monoclinic RbRe2O2F9 (P2/c) was studied in r2SCAN+rVV10 shifted to the HSE06 gap, where its RI at 589 nm (vibration direction 8° from a) equals 1.65, its index of refraction for b-polarized light (589 nm) equals 1.67 and its refractive index at 589 nm approximately along c* equals 1.78.

Within r2SCAN+U+rVV10, monoclinic VF4 (C2/c) is found to have an electron effective mass along the c axis of 5.1 m₀.

rhombohedral Cs2KCu3P2 (R-3m) was studied in r2SCAN+rVV10, where its avg. Bader vol. (Cs) equals 35.1 Å^3, its avg. Bader vol. (K) equals 24.2 Å^3, its avg. Bader vol. (Cu) equals 20.2 Å^3 and its avg. Bader vol. (P) equals 30.8 Å^3.

Zr2Fe5GaB2 (P4/mbm) was studied in DFT (r2SCAN), where its ΔH_f equals -0.26 eV/atom.

orthorhombic MgIr6Al5 (Immm) was studied in DFT (r2SCAN), where its Im ε_inter at ħω = 3 eV equals 12 and its Im ε_inter at ħω = 5 eV equals 7.6.

tetragonal MgMnRh14 (P4/mmm) was studied in DFT (r2SCAN), where its magnetic moment per atom equals 0.00 μ_B/atom.

orthorhombic BaCu2ZrS4 (I222) was studied in DFT (r2SCAN), where its barium 5p occupation number per atom equals 6.0, its VBM-referenced center of mass of the occupied Ba 5p partial DOS equals -13.27 eV, its copper 3d occupation number per atom equals 9.7, its VBM-referenced center of mass of the occupied Cu 3d partial DOS equals -2.16 eV, its zirconium 4d occupation number per atom equals 2.7 and its sulfur 3p occupation number per atom equals 4.9.

orthorhombic K2SrInAs2 (Pmc2_1) was studied in r2SCAN+rVV10, where its orbital-resolved DOS at E_F for Sr 4d (eV⁻¹ per Sr atom) equals 0.13, its orbital-resolved DOS at E_F for In 5s (eV⁻¹ per In atom) equals 0.18, its orbital-resolved DOS at E_F for In 5p (eV⁻¹ per In atom) equals 0.25, its orbital-resolved DOS at E_F for As 4s (eV⁻¹ per As atom) equals 0.018 and its orbital-resolved DOS at E_F for As 4p (eV⁻¹ per As atom) equals 0.24.

orthorhombic Li2NiBr4 (Cmmm) was studied in r2SCAN+U, where its effective hole mass along the crystallographic c axis equals 0.51 m₀, its a-axis hole effective mass equals 10 m₀ and its hole effective mass along b equals 33 m₀.

Mg2PdAu6 (C2/m) was studied in DFT (r2SCAN), where its DOS(E_F) equals 0.29 per eV per atom.

Within DFT (r2SCAN), BaNiS2 (Cmcm) is found to have a band-gap shift per unit pressure of -66.2 meV/GPa, a theoretical bandgap volume deformation potential α_V of 3.21 eV, a theoretical V(∂E_g^dir/∂V) of 3.21 eV and a bulk modulus of 48.4 GPa.

Within DFT (r2SCAN), MnFeAl (Pnma) is found to have an average partial charge on manganese by Bader partitioning of 0.00 e, an average partial charge on iron by Bader partitioning of -1.23 e and an average partial charge on aluminum by Bader partitioning of 1.22 e.